We ran r2SCAN on interstitial Cl in RuAl (space group Pm-3m) (under 1 bar of Cl2, if no compound forms) (remark: not checked against measurements) and found that its log10 of the solubility in Cl atoms per host atom (100 °C) is -67.8, its log10 of the solubility in Cl atoms per host atom (400 °C) is -39.8 and its log10 of the solubility in Cl atoms per host atom (800 °C) is -26.7.

We ran RPBE//r2SCAN+rVV10 on tris(tert-butoxy)(hydroxy)silane adsorbed on bare Ru(0001) (1.01 nm² cell) (remark: not checked against measurements; crowded by its periodic images) and found that its molecular adsorption energy (negative if bound) is 0.65 eV.

We ran DD-PBE0 on r2SCAN+rVV10 geometries on a CaTiO3-based perovskite alloy with 1 Y on the Ti sublattice and 1 F on the O sublattice per 8 formula units (lowest-energy configuration found, zero stress, space group P1) (remark: not checked against measurements) and found that its computed band gap is 4.23 eV.

We ran PBEsol on the Σ5 (210)[001] symmetric tilt grain boundary in rutile SnO2 (remark: not checked against measurements; may depend on the cell's size) and found that its work of separation is 1.45 J/m².

When a surface W atom (bonded to 10 W, and to 2 N of the adsorbate; level with the adsorbate-free surface's top heavy atom; one of 2 alike) beside reacted N2O (split into N2 (on W) and O (on W)) on bare (110)-oriented tungsten surface (adsorbed at a surface density of 0.88 × 10¹⁴ per cm²) is calculated with r2SCAN on r2SCAN+rVV10 geometries (remark: other products may be lower), the Bader charge of W (ground state) is 0.36 e and the Bader charge of W (with the core hole, counting its charge) is -0.19 e.

When V_O near the a-Al2O3/a-In3GaZn2O8 interface (mixed In/Zn coordination (2 In, 2 Zn), 5.2 Å inside a-In3GaZn2O8 from interface 2, E_F at the top of the a-In3GaZn2O8 valence band, μ set by molecular O2) is calculated with r2SCAN (remark: one site in one model; not checked against measurements), the formation energy (charge +1) is 2.62 eV and the formation energy (charge 0) is 3.55 eV.

When the aqueous cleavage of the Si-O bond of Si(OH)3-OPO(OH)2 (a cluster model of phosphosilicate glass) by water (3 further explicit waters, in pure water, associative path) is calculated with PBE0-D3(BJ)/SMD//B3LYP-D4 (remark: this method missed its lab check; in ωB97M-V/SMD it lies below a neighboring minimum, so is no barrier from that side), the Gibbs energy of the first transition state relative to the separated reactants (Si-O forms, 25 °C) is 12.1 kJ/mol.

When an O vacancy defect (VO) in ordered Hf0.5Zr0.5O2 (space group Pc) (polar orthorhombic phase, Hf and Zr in alternate (001) planes, charge +2, on the O site with 2 Hf at 2.04 to 2.14 Å and 1 Zr at 2.17 Å, atom: O with 2 Hf at 2.09 to 2.10 Å and 1 Zr at 2.25 Å, 2.4 Å from the defect) is calculated with PBEsol ΔSCF on r2SCAN geometries (remark: such values missed their lab check), the core-level O 1s binding-energy shift (relative to the same site in the perfect crystal) is 0.53 eV and the core-level O 1s binding-energy shift (relative to the mean over O's sites in the perfect crystal) is 0.30 eV.

We ran ωB97M-V//PBE0-D3(BJ) on the gas-phase reaction Co(acac)2 → Co(CH3C(O)CHCO)(acac) + CH3 (acac: acetylacetonate) (remark: not checked against measurements; spin-contaminated; a ground state's spin is unsure) and found that its reaction enthalpy at 298 K is 357.8 kJ/mol.

When the splitting of the SiH-Si bond by HF2⁻ at a (111)-type corner atom of a water-solvated ten-atom silicon cage with dangling bonds saturated by hydrogen (with 3 extra explicit water molecules and 1 M etchant, via an associative route) is calculated with B3LYP-D4/C-PCM (remark: this method missed its lab check; a lower path may exist), the Gibbs energy rise at 25 °C (between the two points that set ωB97M-V's barrier) is 140.7 kJ/mol.

When a free-standing [001] NW (diameter 0.42 nm) of iridium monosilicide (space group Pnma) (6-atom Ir3Si3 repeat unit) is calculated with PBEsol on rescaled r2SCAN geometries (remark: not checked against measurements; partly reconstructed from the ideal cut), the excess energy over the bulk crystal (0 K) is 2.047 eV/atom and the excess energy per nominal surface area (0 K) is 2.42 J/m².

We ran scalar-relativistic LDA on the isolated neutral He–Si diatomic system (lowest state found, referenced to the free atoms) (remark: not checked against measurements) and found that its interaction energy (1.2 Å apart) is 3.129 eV, its interaction energy (1.3 Å apart) is 1.954 eV, its interaction energy (1.4 Å apart) is 1.229 eV, its interaction energy (1.5 Å apart) is 0.769 eV, its interaction energy (1.6 Å apart) is 0.471 eV and its interaction energy (1.8 Å apart) is 0.142 eV.

We ran ωB97X-D3(BJ) on gaseous IrI3⁻ (doublet, anion of: iridium triiodide) (remark: a ground state's spin is unsure) and found that its harmonic wavenumber (mode 1 of 6 in ascending order) is 27 cm-1, its harmonic wavenumber (mode 2 of 6 in ascending order) is 52 cm-1, its harmonic wavenumber (mode 3 of 6 in ascending order) is 66 cm-1, its harmonic wavenumber (mode 4 of 6 in ascending order) is 166 cm-1, its harmonic wavenumber (mode 5 of 6 in ascending order) is 221 cm-1 and its harmonic wavenumber (mode 6 of 6 in ascending order) is 231 cm-1.

We ran ωB97M-V/C-PCM//B3LYP-D4 on the aqueous cleavage of the Si-As bond of Si(OH)3-AsH2 (a cluster model of arsenic-doped silicon) by HF (with 3 extra explicit water molecules and 1 M etchant, via an associative route) (remark: this method missed its lab check) and found that its Gibbs energy of the reactant complex relative to the separated reactants (25 °C) is 21.9 kJ/mol, its Gibbs energy of the first transition state relative to the separated reactants (Si-F forms, 25 °C) is 64.3 kJ/mol, its Gibbs energy of the first intermediate relative to the separated reactants (adduct, 25 °C) is 40.3 kJ/mol, its Gibbs energy of the second transition state relative to the separated reactants (Si-As breaks, 25 °C) is 60.4 kJ/mol, its Gibbs energy of the second intermediate relative to the separated reactants (with the bond broken and a new group on the center, 25 °C) is 35.8 kJ/mol and its Gibbs energy of the product complex relative to the separated reactants (25 °C) is -82.6 kJ/mol.

When an Al atom (bonded to 3 Cl, and to Ni of the surface) of intact adsorbed AlCl3 on bare NiAl(110) (coverage 1.08 per nm²) is calculated with r2SCAN+rVV10, the shortest bond length Al-Cl is 2.11 Å, the longest bond length Al-Cl is 2.25 Å, the bond length Al-Ni (to the surface) is 2.32 Å and the height above the adsorbate-free surface's top heavy atom is 2.1 Å.

We ran HSE06 on interstitial C in β-Ga2O3 (space group C2/m) (charge +3, spin 1/2, about Cs symmetry, nucleus: Ga with 4 O at 1.79 to 1.96 Å, 2.68 Å from the atom with the most spin) (remark: this charge is never the stable one) and found that its quadrupole coupling eQVzz/h of ⁶⁹Ga is 44.5 MHz, its field-gradient asymmetry η is 0.65, its net spin on the atom (in its Voronoi cell) is 0.017 electrons, its net s spin on the atom (in its PAW sphere) is 0.008 electrons, its net p spin on the atom (in its PAW sphere) is 0.009 electrons and its net d spin on the atom (in its PAW sphere) is 0.003 electrons.

We ran HSE06 on Ga migration by the vacancy mechanism in diamond cubic Si (space group Fd-3m) (path: the lowest for long-range travel, on Si's site, paired with a vacancy of Si, charge 0) and found that its migration barrier is 1.53 eV.

When the reaction SiH4* + I* → SiH3* + HI* on Si-terminated tetragonal MoSi2(112) is calculated with harmonic transition-state theory on RPBE//rev-vdW-DF2, the log10 of the forward rate constant in s⁻¹ (200 °C, per site at unit coverages) is -1.3, the log10 of the forward rate constant in s⁻¹ (300 °C, per site at unit coverages) is 0.9, the log10 of the forward rate constant in s⁻¹ (400 °C, per site at unit coverages) is 2.5 and the log10 of the backward rate constant in s⁻¹ (300 °C, per site at unit coverages) is 7.5.

When the reaction [C4H12NSi]* + Ru(tmm)(CO)3 → [C4H12NSi]Ru(tmm)(CO)2* + CO (Ru(tmm)(CO)3 = tricarbonyl(trimethylenemethane)ruthenium) at a full inhibitor layer of bis(dimethylamino)dimethylsilane (bound by SiMe2(NMe2)2 + H* → SiC4H12N* + C2H7N; 0.7 per nm²) on methylated amorphous SiO2 as a model for SiOCH, with 2.8 Si–CH3 nm⁻² and 1.4 OH nm⁻² (1.45 nm² supercell) is calculated with HSE06-D3(BJ)//r2SCAN+rVV10 (remark: not checked against measurements; one patch of a glass that a learned potential made; the slab may have a lower form), the reaction energy (from the separated reactants to the adsorbed products) is 0.55 eV and the reaction energy (from the separated reactants to the separated products) is 0.76 eV.

When RuO4 adsorbed on a full inhibitor layer of iodoethane (bound by EtI → C2H5* + I*; 2.7 per nm²) on Cu (111), bare (1.48 nm² supercell) is calculated with transition-state theory on r2SCAN+rVV10 (remark: not checked against measurements; with estimated vibrations), the Arrhenius activation energy of molecular desorption (250 °C) is 3.00 eV, the log10 of the prefactor of molecular desorption in s⁻¹ (250 °C) is 17.0, the log10 of the rate constant of molecular desorption in s⁻¹ (150 °C) is -18.8, the log10 of the rate constant of molecular desorption in s⁻¹ (250 °C) is -11.9 and the log10 of the rate constant of molecular desorption in s⁻¹ (350 °C) is -7.3.

We ran scalar-relativistic LDA on an isolated pair of neutral Cd and I atoms (lowest electronic state found, head-on collision, by centre-of-mass energy) (remark: not checked against measurements) and found that its distance of closest approach (at 1 eV) is 2.077 Å, its distance of closest approach (at 3 eV) is 1.965 Å, its distance of closest approach (at 10 eV) is 1.760 Å, its distance of closest approach (at 30 eV) is 1.518 Å, its distance of closest approach (at 100 eV) is 1.236 Å and its distance of closest approach (at 300 eV) is 0.991 Å.

When the reactant adduct in the vapor-phase ligand-exchange step InF3 + SiH2Cl2 → InClF2 + SiH2ClF (singlet spin state) is calculated with ωB97M-V//ωB97X-D3(BJ) (remark: not checked against measurements), the enthalpy at 298 K relative to the separated reactants is -60.6 kJ/mol.

We ran B2GP-PLYP-D3(BJ)//ωB97X-D3(BJ) on the gas-phase dissociative ionization e⁻ + GeF(NH2)3 → Ge(NH2)3⁺ + F + 2 e⁻ (remark: not checked against measurements) and found that its thermochemical threshold energy at 0 K is 11.62 eV.

When a Ga DB (As_2O back-bonded) near Al2O3/GaAs(001) with Ga termination (0.8 Å into the GaAs from interface 1, the upper cation-terminated (001) face of GaAs against Al2O3, total charge -1, reaction: Ga-H + H in a bond of the channel → bare Ga + H2) is calculated with HISS (remark: one path at one site in one model; the H2 is bound to the site; an end point may not be fully relaxed; not checked against measurements), the reverse barrier is 0.13 eV.

We ran PBEsol on r2SCAN+rVV10 geometries on perovskite KNbO3 ((001) film at -3% biaxial strain, space group P4mm, pseudocubic axes a ≤ b) (remark: not checked against measurements) and found that its mean Born effective charge of O along a is -3.32 e, its mean Born effective charge of O along b is -3.32 e and its mean Born effective charge of O along c is -2.35 e.

When the gas-phase reaction Mg(EtCp)2 + H2O → Mg(EtCp)(OH) + EtCpH is calculated with PBE0-D3(BJ), the magnitude of the transition state's imaginary frequency is 729 cm-1, the O-H distance in the transition state (breaking bond) is 1.413 Å, the Mg-C distance in the transition state (breaking bond) is 3.161 Å, the C-H distance in the transition state (forming bond) is 1.268 Å and the Mg-O distance in the transition state (forming bond) is 1.906 Å.

We ran HISS on a native Ge interstitial (Ge(i)) in zinc-blende Si0.5Ge0.5 (ordered alloy, total magnetic moment 0 μB for q = +2 and 1 μB for q = +1) (remark: one charge is never the lowest (negative U); this method missed its lab check) and found that its transition level above valence band (+2/+1) is 0.99 eV and its transition level below conduction band (+2/+1) is 0.36 eV.

We ran r2SCAN on an O atom (bonded to 2 In and 1 Ga; 2.96 Å from the defect) at an O vacancy (charge 0; the missing O was bonded to 3 In and 1 Ga; nearest metals In at 1.8 Å, Ga at 1.9 Å, In at 2.6 Å, In at 3.4 Å and In at 3.6 Å) in amorphous In-Ga-Zn oxide (In:Ga:Zn = 2:1:1) (remark: such values missed their lab check; a learned potential made the glass) and found that its quadrupole coupling C_Q of ¹⁷O is 2.64 MHz and its field-gradient asymmetry η is 0.60.

We ran HSE06 on r2SCAN geometries on an O atom (bonded to 3 In and 1 Zn at 1.99 to 2.41 Å) in amorphous In-Ga-Zn-O (In:Ga:Zn = 1:1:4) (quenched structure 1, no defects) (remark: such values missed their lab check; a learned potential made the glass) and found that its quadrupole coupling C_Q of ¹⁷O is -2.45 MHz.

When the reaction Mo(CO)6 → Mo(CO)5* + CO* at a full inhibitor layer of bis(dimethylamino)dimethylsilane (bound by SiMe2(NMe2)2 → SiC6H17N2* + ½ H2; 2.0 per nm²) on Mo (110), bare (at a gas pressure of 10 Pa, in a 1.54 nm² simulation cell) is calculated with transition-state theory on optB88-vdW//r2SCAN+rVV10 (remark: not checked against measurements; from a constrained structure, not a true saddle; the inhibitors move aside, over an unknown barrier; the top may be a constrained point on the way into the layer; with estimated vibrations), the log10 of the net rate per site in s⁻¹, ignoring competing reactions (150 °C) is -4.2, the log10 of the net rate per site in s⁻¹, ignoring competing reactions (250 °C) is -3.7 and the log10 of the net rate per site in s⁻¹, ignoring competing reactions (350 °C) is -3.4.

We ran r2SCAN on ZnO:Ti (P63mc, [Ti] = 1.2×10²¹ cm⁻³, 2.78% of Zn sites) (periodic charge-neutral doping, pristine r2SCAN lattice constants, SOC not included) (remark: the same calculation in HSE06 missed its lab check) and found that its rise of the absorption edge (undoped host with as many electrons in rigid bands) is 1.891 eV, its optical effective mass (undoped host with as many electrons in rigid bands) is 0.566 m_e and its unscreened plasma energy (undoped host with as many electrons in rigid bands) is 2.39 eV.

When the ligand transfer Cl* + Hacac → acac* + HCl, which hands acac to a top Mg atom (originally bonded to 5 Cl) on MgCl2(10-14) (1.56 nm² surface cell) is calculated with ωB97M-V//r2SCAN+rVV10 (remark: r2SCAN+rVV10 missed its lab check on barriers; a higher saddle may lie on the way; a lower path may exist; the saddle may be that of another motion), the activation barrier (from the adsorbed state) is 1.64 eV, the transition-state energy (relative to the separated reactants) is 0.27 eV and the reverse barrier (from the adsorbed products) is 0.10 eV.